Simulation summary

compound	space group	system	functional	remark	result
L21 FeNi2Ga	-	↑↑↓↓	PBEsol	-	mean distance to the nearest neighbour 2.455 Å
ordered Zr2CuZn0.75Hg0.25	Immm, orthorhombic	at the lattice parameters of Zr8Au4Zn3Hg	PBEsol	-	mean distance to the nearest neighbour 2.915 Å; mean distance from the Cu site to its 12 nearest neighbours 2.978 Å
YGaN2	C2/m	on the lattice of YInN2	r2SCAN	-	mean distance to the nearest neighbour 2.231 Å; mean distance from the Ga site to its 6 nearest neighbours 2.346 Å
LaY2O4	Cmcm	+1.5% biaxial strain in the (001) plane, other dimensions held	r2SCAN	-	mean distance to the nearest neighbour 2.316 Å; shortest distance from O to its first shell of neighbours 2.250 Å; longest distance from O to its first shell of neighbours 2.613 Å
Mn2Fe4CoNi5	Pmm2	+1% uniaxial strain along [010], other dimensions held	PBEsol	-	mean distance to the nearest neighbour 2.429 Å; shortest distance from Co to its first shell of neighbours 2.396 Å; longest distance from Co to its first shell of neighbours 2.490 Å
Mn4Co2GaSi	P-4m2, tetragonal	+2.4% biaxial strain parallel to (001), zero out-of-plane strain	PBEsol	doubtful	mean distance to the nearest neighbour 2.451 Å; shortest distance from Ga to its first shell of neighbours 2.488 Å; longest distance from Ga to its first shell of neighbours 2.492 Å
ordered AlP0.125As0.375Sb0.5	C2, monoclinic	+1.5% uniaxial deformation along [010], cell otherwise fixed	r2SCAN	-	mean distance to the nearest neighbour 2.508 Å; shortest distance from Sb to its first shell of neighbours 2.661 Å; longest distance from Sb to its first shell of neighbours 2.687 Å
8H-zinc sulphide	-	+2.4% biaxial strain parallel to (11-20), zero out-of-plane strain	HSE06	-	mean distance to the nearest neighbour 2.379 Å; shortest distance from Zn to its first shell of neighbours 2.378 Å; longest distance from Zn to its first shell of neighbours 2.398 Å
Sn3CdS4	Pm-3m, cubic	at the lattice parameters of Sn3ZnS4	PBEsol	-	mean distance to the nearest neighbour 2.795 Å; mean distance from the Cd site to its 6 nearest neighbours 2.795 Å
CoIr4Zn	P4/mmm, tetragonal	at the lattice parameters of CoPt4Zn	PBEsol	-	mean distance to the nearest neighbour 2.664 Å; mean distance from the Ir site to its 12 nearest neighbours 2.704 Å
AlSe2	P1, triclinic	at the lattice parameters of GaSe2	HSE06	-	mean distance to the nearest neighbour 2.356 Å; mean distance from the Al site to its 4 nearest neighbours 2.417 Å
8H-silicon carbide	P63mc, hexagonal	shear strain of +3.6% between the [11-20] and [1-100] directions	HSE06	-	mean distance to the nearest neighbour 1.869 Å; shortest distance from C to its first shell of neighbours 1.869 Å; longest distance from C to its first shell of neighbours 1.895 Å
Rb2KHg3Bi2	R-3m, rhombohedral	at the lattice parameters of Rb2KAu3Bi2	r2SCAN	-	mean distance to the nearest neighbour 3.240 Å; mean distance from the Hg site to its 2 nearest neighbours 3.074 Å
CoIrGe2	P21	+1.6% uniaxial strain along [001], other dimensions held	r2SCAN	-	mean distance to the nearest neighbour 2.343 Å; shortest distance from Co to its first shell of neighbours 2.301 Å; longest distance from Co to its first shell of neighbours 3.056 Å
AsSb2Se4	R-3m, rhombohedral	at the lattice parameters of AsSb2Te4	r2SCAN+rVV10	-	mean distance to the nearest neighbour 2.850 Å; mean distance from the Se site to its first shell of neighbours 2.924 Å
antiperovskite Ti3InN	-	-2.4% uniaxial deformation along [001], cell otherwise fixed	r2SCAN	-	mean distance to the nearest neighbour 2.240 Å; shortest distance from In to its first shell of neighbours 2.926 Å; longest distance from In to its first shell of neighbours 2.961 Å